1. zinc-blende BeSe: G₀W₀@r2SCAN fast impact-ionisation onset E_onset (electrons, G0W0) 9.14 eV, calculated G0W0 band gap used for the impact ionization rates 4.26 eV, G0W0 onset of fast hole-initiated impact ionisation 12.5 eV, G0W0 quasiparticle lifetime of electrons 15 eV above the conduction band minimum 0.74 fs; vs lab value: band gap 4.3 eV (adamantine, 300 K)
2. Na5Nd4Si4O16F (I-4): r2SCAN+rVV10 density 4.65 g/cm3, decomposition energy (negative if stable) -1 meV/atom
3. Sm4O4Se3 (Amm2): r2SCAN+rVV10 (remark: 4f moments left out) magnetic moment 0.00 μB/atom
4. Ca2FeO3Br (P4/nmm, tetragonal): DFT (r2SCAN) magnetic moment 0.00 μB/atom